DFT results

Zr2CoAuSn2 (space group R3m); DFT-PBE (remark: doubtful); hole effective mass mh* harmonically averaged over directions 0.530 m_e
La2MnAl8 (space group P4/mmm); DFT-PBEsol; mean density of states in a window of roughly ±0.4 eV centred on EF 0.552 states/eV per atom; spin polarization around the Fermi energy -31.95 %; largest local spin magnetic moment μ_spin 1.712 Bohr magnetons
ordered Sn1.5Ge0.5C (space group I-4m2); PET-MAD-S 1.6 (machine-learned potential); Hill shear modulus 44.85 GPa; VRH Young's modulus 116.2 GPa; elastic tensor component C11 155.2 GPa; elastic tensor component C12 52.06 GPa; elastic tensor component C13 73.36 GPa; elastic tensor component C33 143.2 GPa
ordered W0.875Mo0.125 (space group P-4m2), -2% uniaxial strain along [110]; EAM (force field); cell volume per atom 16.5 Å³ per atom
B2NP (space group P3m1), at 1.5 GPa; r²SCAN+D3(BJ); dilatation ΔV/V -3.024 %
ordered In0.6Ga0.4P (space group R3m), -0.75% uniaxial strain along [11-20]; DFT-PBEsol; mean transverse normal strain 0.193 %
CoAuNi2Ge4 (space group Pm); MACE-MPA-0 (machine-learned potential); cell volume per atom 14.8 Å³ per atom
CuTlO2 (space group R-3m); DFT-r2SCAN; calculated energy band gap 0.00 eV
CoNi2TeO6 (space group R3), -1.5% biaxial strain in the (0001) plane; DFT-PBE; lattice strain perpendicular to the (0001) planes 1.558 %
SrPd2As2 (space group P4/nmm); DFT-PBE; cell volume per atom 20.5 Å³ per atom
ScCu2InS4 (space group I-4); DFT-PBEsol; calculated energy band gap 1.15 eV
CdHgBe2S4 (space group P3m1), +1.5% uniaxial strain along [0001], other dimensions held; PET-OMat-S (machine-learned potential); total energy per atom referenced to zero strain 2.139 meV/atom; tension-positive uniaxial stress 2.277 GPa
VFe6Co5 (space group Cmmm); optB88-vdW (remark: doubtful: it includes the strain energy of another functional's geometry); heat of formation -0.03 eV/atom
Ti2TaNbN4 (space group P2/m), at 8 GPa; DFT-PBE; cell volume per atom 9.9 Å³ per atom
SnSSe, two-dimensional (2D) nanosheet, -0.8% biaxial strain in its plane; r²SCAN+rVV10 (remark: doubtful); ionization potential 6.49 eV
WP2 (space group I4/mmm), on the lattice of WAs2; DFT (LDA); mean density of states in a window of roughly ±0.2 eV centred on EF 0.676 states/eV per atom; average electron speed at the Fermi level 5.114 10⁵ m/s